Crystal, Symmetry, experimental value, Method, Result
ZnIn6SnN8, P3m1, -, HSEsol, calculated minimum direct band gap 0.401 eV
HfO8Zr3, C2/c, -, GGA-PBEsol, ΔE_f -3.55 eV/atom
aluminium nitride (AlN), Fm-3m, "AlN (phase not stated): band gap 6.2 eV (298 K, second group's measurement, ±0.1 eV, optical absorption)", HSEsol, calculated energy gap 6.04 eV
C2SiSn, P-4m2, -, GGA-PBEsol, ΔE_f 0.34 eV/atom